DFT results

When ordered Li3AuI0.5Br1.5 (space group C2, #5) is calculated with DFT-PBEsol, the formation energy from the elements is -1.06 eV per atom.

When MgCd4O5 (space group I-4) (-0.75% uniaxial strain along [001]) is calculated with DFT-r2SCAN, the volume per atom is 15.3 Å^3/atom.

We ran DFT-r2SCAN on francium rubidium bromide (FrRb2Br3) (space group P-3m1, #164) and found that its ε(0) is 5.1.

We ran r2SCAN+SOC on vanadium molybdenum telluride (V2MoTe6) (space group C2/m, #12) and found that its calculated E_gap is 0.00 eV.

When ScSbSe3 (space group P2_1/m, #11) is calculated with rVV10, the volume per atom is 27.1 Å^3/atom.

We ran DFT-r2SCAN on ordered VCoSi0.75Ge0.25 (space group P-43m, #215) and found that its formation energy from the elements is -0.50 eV per atom.

When titanium copper antimonide (TiCu2Sb) (space group P4/mmm, #123) is calculated with DFT-HSE06, the formation energy from the elements is -0.21 eV per atom.

When CsRb3K2Tl2Te4 (space group Pm) is calculated with DFT-PBEsol, the electron effective mass m* is 0.64 m₀.

When Al4PN2Sb (space group Pm, #6) is calculated with DFT-r2SCAN, the electronic density of states near the Fermi level (within about 0.2 eV) is 0.131 states/eV per atom.

When molybdenum gold carbide (Mo2AuC) (space group R-3m, #166) is calculated with MACE-MPA-0 (machine-learned potential), the C44 is 63.25 GPa, the ν (Hill average) is 0.326, the v_L (polycrystal) is 4.281 km s⁻¹, the isotropic aggregate V_S is 2.176 km s⁻¹ and the Debye temperature from elastic constants is 302.1 K.

We ran DFT-PBEsol on Al3Ga2P3Se3 (space group Pmm2, #25) and found that its volume per atom is 22.2 Å^3/atom.

We ran DFT-PBEsol on Ta4AuIn3 intermetallic (space group P4/mmm, #123) and found that its formation energy from the elements is 0.12 eV per atom.

We ran DFT-HSE06 on MgZrCo4 intermetallic (space group F-43m, #216) (remark: doubtful: the run may have ended in a false, metastable or unconverged electronic or spin state; without LO-TO splitting) and found that its highest optical phonon frequency at Γ is 322 cm-1.

We ran DFT-PBEsol on MgCuAl intermetallic (space group P-62m, #189) and found that its electronic density of states near the Fermi level (within about 0.2 eV) is 0.366 states/eV per atom.

When AgPt (space group P4/mmm) (3 + 3 superlattice) is calculated with DFT-HSE06, the volume per atom is 16.2 Å^3/atom.

When Hg3S2Te (space group P3m1, #156) is calculated with DFT-PBEsol, the volume per atom is 28.2 Å^3/atom.

When Sc3As2S (space group Immm, #71) (-1% (100) biaxial strain) is calculated with DFT (LDA), the strain energy E_s is 2.500 meV/atom and the average of the two in-plane principal stresses (tension taken as positive) is -2.211 GPa.

When GaAl2N3 (space group I-4m2) (at 3 GPa) is calculated with DFT-r2SCAN, the volume per atom is 10.6 Å^3/atom.

When ordered Mg0.75Hg0.25Se (space group Cmmm, #65) is calculated with DFT-PBEsol, the formation energy from the elements is -0.92 eV per atom.

We ran HISS on RbBrF2 (space group P6_3/mmc, #194) (+2% (0001) biaxial strain) and found that its volume per atom is 28.0 Å^3/atom.

We ran DFT-r2SCAN on titanium orthosilicate (space group P6_3mc, #186) and found that its volume per atom is 20.5 Å^3/atom.

When chalcopyrite beryllium silicon nitride is calculated with DFT-HSE06, the calculated E_gap is 4.96 eV.

When TiVGe2Si2 (space group C2) is calculated with DFT-HSE06, the calculated E_gap is 0.00 eV.

We ran DFT-PBEsol on Sc2NbZn (space group P4/mmm) and found that its C13 is 79.48 GPa, its C33 is 128.8 GPa, its C44 is 64.53 GPa, its ν (Hill average) is 0.295, its v_L (polycrystal) is 5.250 km s⁻¹ and its isotropic aggregate V_S is 2.831 km s⁻¹.